{"compound": "tetragonal Zn3MnFe8O16", "space_group": "P-4m2", "system": "300 K", "method": "r2SCAN+U", "median free path (heat carriers) [nm]": 170, "median speed (heat carriers) [km/s]": 3.7, "median lifetime (heat carriers) [ps]": 32}
{"compound": "hexagonal Ca2Mo3O8", "space_group": "P63mc", "system": "600 K", "method": "r2SCAN+U", "median free path (heat carriers) [nm]": 19, "median speed (heat carriers) [km/s]": 2.7, "median lifetime (heat carriers) [ps]": 6.5}
{"compound": "hexagonal CoRu3", "space_group": "P-6m2", "system": "600 K", "method": "r2SCAN meta-GGA", "median free path (heat carriers) [nm]": 9.5, "median speed (heat carriers) [km/s]": 2.2, "median lifetime (heat carriers) [ps]": 4.4}
{"compound": "orthorhombic Ba3PtSe2", "space_group": "Immm", "system": "300 K", "method": "r2SCAN+rVV10", "median free path (heat carriers) [nm]": 26, "median speed (heat carriers) [km/s]": 1.5, "median lifetime (heat carriers) [ps]": 17}
{"compound": "orthorhombic Sr2MnZrS5", "space_group": "Cmc21", "system": "300 K", "method": "r2SCAN meta-GGA", "median free path (heat carriers) [nm]": 13, "median speed (heat carriers) [km/s]": 2.1, "median lifetime (heat carriers) [ps]": 7.0}
{"compound": "rocksalt SrO", "space_group": "Fm-3m", "system": "600 K", "method": "r2SCAN meta-GGA", "median free path (heat carriers) [nm]": 37, "median speed (heat carriers) [km/s]": 3.2, "median lifetime (heat carriers) [ps]": 11}
{"compound": "tetragonal Mg2Zn3SeS4", "space_group": "I-4m2", "system": "600 K", "method": "r2SCAN meta-GGA", "median free path (heat carriers) [nm]": 45, "median speed (heat carriers) [km/s]": 2.5, "median lifetime (heat carriers) [ps]": 18}
{"compound": "orthorhombic Rb2PtTe2", "space_group": "Immm", "system": "300 K", "method": "r2SCAN+rVV10", "median free path (heat carriers) [nm]": 21, "median speed (heat carriers) [km/s]": 1.7, "median lifetime (heat carriers) [ps]": 11}
{"compound": "hexagonal La3(TeO6)(BO3)", "space_group": "P63", "system": "300 K", "method": "r2SCAN meta-GGA", "median free path (heat carriers) [nm]": 31, "median speed (heat carriers) [km/s]": 2.6, "median lifetime (heat carriers) [ps]": 11}
{"compound": "Mg2Al2Se3S2", "space_group": "P-3m1", "system": "at 600 K", "method": "r2SCAN+rVV10", "median free path (heat carriers) [nm]": 17, "median speed (heat carriers) [km/s]": 2.6, "median lifetime (heat carriers) [ps]": 6.6}
{"compound": "monoclinic LaGaSe2", "space_group": "Cm", "system": "600 K", "method": "r2SCAN+rVV10", "median free path (heat carriers) [nm]": 15, "median speed (heat carriers) [km/s]": 2.2, "median lifetime (heat carriers) [ps]": 6.4}
{"compound": "monoclinic CaScAlSiO6", "space_group": "P21/c", "system": "600 K", "method": "r2SCAN meta-GGA", "median free path (heat carriers) [nm]": 9.0, "median speed (heat carriers) [km/s]": 3.9, "median lifetime (heat carriers) [ps]": 2.2}
{"compound": "Pt2In3", "space_group": "P-3m1", "system": "at 300 K", "method": "r2SCAN meta-GGA", "median free path (heat carriers) [nm]": 26, "median speed (heat carriers) [km/s]": 1.8, "median lifetime (heat carriers) [ps]": 11}
{"compound": "Rb3Mn2Br2Cl5", "space_group": "I4/mmm", "system": "at 300 K", "method": "r2SCAN+U+rVV10", "median free path (heat carriers) [nm]": 5.3, "median speed (heat carriers) [km/s]": 1.8, "median lifetime (heat carriers) [ps]": 3.4}
{"compound": "orthorhombic BaAu2GeS4", "space_group": "I222", "system": "600 K", "method": "r2SCAN+rVV10", "median free path (heat carriers) [nm]": 6.5, "median speed (heat carriers) [km/s]": 1.3, "median lifetime (heat carriers) [ps]": 5.0}
{"compound": "ZnInAsSe", "space_group": "R3m", "system": "at 600 K", "method": "r2SCAN+rVV10", "median free path (heat carriers) [nm]": 47, "median speed (heat carriers) [km/s]": 2.1, "median lifetime (heat carriers) [ps]": 21}
{"compound": "Ca2BN2F", "space_group": "Pnma", "system": "at 300 K", "method": "r2SCAN meta-GGA", "median free path (heat carriers) [nm]": 12, "median speed (heat carriers) [km/s]": 3.1, "median lifetime (heat carriers) [ps]": 3.5}
{"compound": "orthorhombic Sr4AlTaO8", "space_group": "Cmmm", "system": "300 K", "method": "r2SCAN meta-GGA", "median free path (heat carriers) [nm]": 37, "median speed (heat carriers) [km/s]": 3.2, "median lifetime (heat carriers) [ps]": 13}
{"compound": "rhombohedral YBiFe2O6", "space_group": "R3", "system": "300 K", "method": "r2SCAN+U", "median free path (heat carriers) [nm]": 54, "median speed (heat carriers) [km/s]": 2.7, "median lifetime (heat carriers) [ps]": 16}
{"compound": "In2SbAs", "space_group": "P-4m2", "system": "at 600 K", "method": "r2SCAN+rVV10", "median free path (heat carriers) [nm]": 84, "median speed (heat carriers) [km/s]": 2.0, "median lifetime (heat carriers) [ps]": 44}
{"compound": "monoclinic BaSr3Zr4O12", "space_group": "Pm", "system": "300 K", "method": "r2SCAN meta-GGA", "median free path (heat carriers) [nm]": 12, "median speed (heat carriers) [km/s]": 3.0, "median lifetime (heat carriers) [ps]": 4.2}
{"compound": "orthorhombic Rb2Th2S5", "space_group": "Cmce", "system": "300 K", "method": "r2SCAN+rVV10", "median free path (heat carriers) [nm]": 30, "median speed (heat carriers) [km/s]": 2.2, "median lifetime (heat carriers) [ps]": 13}
{"compound": "triclinic SrSiO3", "space_group": "P-1", "system": "600 K", "method": "r2SCAN meta-GGA", "median free path (heat carriers) [nm]": 14, "median speed (heat carriers) [km/s]": 2.7, "median lifetime (heat carriers) [ps]": 4.7}
{"compound": "tetragonal Ba2MnSi2O7", "space_group": "P-421m", "system": "600 K", "method": "r2SCAN+U", "median free path (heat carriers) [nm]": 19, "median speed (heat carriers) [km/s]": 2.5, "median lifetime (heat carriers) [ps]": 7.3}